H-H bond scission in adsorbed H2 to give 2 H* on Ru(10-15); harmonic transition-state theory on RPBE//rev-vdW-DF2 (remark: it probably has a faster way to split); log10 kf(200 °C) in s⁻¹: 12.1; log10 kf(300 °C) in s⁻¹: 12.2; log10 kf(400 °C) in s⁻¹: 12.4; 300 °C reverse rate constant per site at unit coverages, log10(k/s⁻¹): 7.2; log10 of the probability of reaction per surface impingement from the gas at 300 °C: 0.0
the reaction SiCl2CH3* → CH3* + SiCl2* on Mo(110); harmonic transition-state theory on rev-vdW-DF2 (remark: this method missed its lab check on barriers; the barrier may be far too high, as the path may not begin at the reactant's lowest pose; further bonds break past the saddle); log10 kf(200 °C) in s⁻¹: -13.0; log10 kf(300 °C) in s⁻¹: -8.5; log10 kf(400 °C) in s⁻¹: -5.4; 300 °C reverse rate constant per site at unit coverages, log10(k/s⁻¹): -8.8